Calculated properties

PBEsol + Landauer transport gives W substituting for Sc at the Σ11 (113)[1-10] symmetric tilt grain boundary in L12 Al3Sc (0.9 solute atoms per nm²) (remark: the same calculation in r2SCAN missed its lab check on pure metals' clean boundaries; may not be converged) a specific resistance added to the clean boundary's of 0.030 fΩ m², a specific resistance of 1.74 fΩ m², a mean electron reflection probability of 50.1 % and a Landauer conductance per area of 0.2871 ×10¹⁵ S/m².
r2SCAN + Landauer transport predicts that Ag at the bcc Mo Σ19(116)[1-10] STGB (substitutional at Mo site, 1.63 solute atoms/nm²) (remark: this method missed its lab check on pure metals' clean boundaries; may not be converged) has a specific resistance added to the clean boundary's of 0.041 fΩ m², a specific resistance of 0.892 fΩ m², a mean electron reflection probability of 52.4 % and a Landauer conductance per area of 0.5875 ×10¹⁵ S/m².
r2SCAN + Landauer transport gives S at the Σ9 (114)[1-10] symmetric tilt boundary in body-centred cubic W (interstitial, 4.69 solute atoms/nm²) (remark: this method missed its lab check on pure metals' clean boundaries; the solute changed the boundary's structure; may not be converged) a specific resistance added to the clean boundary's of 0.53 fΩ m², a specific resistance of 1.85 fΩ m², a mean electron reflection probability of 61.7 % and a Landauer conductance per area of 0.3329 ×10¹⁵ S/m².
r2SCAN + Landauer transport predicts that NiAl (CsCl structure) Σ3 (111)[1-10] STGB containing Ag substituted for Al (boundary loaded with 3.52 solute atoms per nm²) (remark: this method missed its lab check on pure metals' clean boundaries; may not be converged) has a specific resistance added to the clean boundary's of 0.136 fΩ m², a specific resistance of 0.835 fΩ m², a mean electron reflection probability of 47.4 % and a Landauer conductance per area of 0.5679 ×10¹⁵ S/m².
LAK + Landauer transport predicts that hydrogen at a coherent Σ3 (111)[1-10] twin boundary in face-centered cubic iridium (interstitial, 5.21 solute atoms/nm²) (remark: the same calculation in r2SCAN missed its lab check on pure metals' clean boundaries; the solute hardly binds there; the solute's site lies off the boundary plane; may not be converged) has a specific resistance added to the clean boundary's of 0.0322 fΩ m², a specific resistance of 0.132 fΩ m², a mean electron reflection probability of 19.7 % and a Landauer conductance per area of 1.493 ×10¹⁵ S/m².
LAK + Landauer transport predicts that W substituting for Cu at the (211) twin boundary of θ-CuAl2 (boundary loaded with 2.71 solute atoms per nm²) (remark: the same calculation in r2SCAN missed its lab check on pure metals' clean boundaries; may include another fault beside the boundary; may not be converged) has a specific resistance added to the clean boundary's of 0.294 fΩ m², a specific resistance of 1.24 fΩ m², a mean electron reflection probability of 53.7 % and a Landauer conductance per area of 0.4321 ×10¹⁵ S/m².
PBEsol + Landauer transport predicts that Mg at the Σ11 [1-10] symmetric tilt grain boundary with (332) boundary plane in fcc Cu (substitutional at Cu site, 0.83 solute atoms/nm²) (remark: the same calculation in r2SCAN missed its lab check on pure metals' clean boundaries; may not be converged) has a specific resistance added to the clean boundary's of -0.004 fΩ m², a specific resistance of 0.178 fΩ m², a mean electron reflection probability of 16.6 % and a Landauer conductance per area of 0.9349 ×10¹⁵ S/m².
LAK + Landauer transport predicts that P substituting for Si at the Σ9 (221)[1-10] symmetric tilt grain boundary in fluorite CoSi2 (0.79 solute atoms per nm²) (remark: the same calculation in r2SCAN missed its lab check on pure metals' clean boundaries; may not be converged) has a specific resistance added to the clean boundary's of -0.11 fΩ m², a specific resistance of 1.95 fΩ m², a mean electron reflection probability of 61.1 % and a Landauer conductance per area of 0.3139 ×10¹⁵ S/m².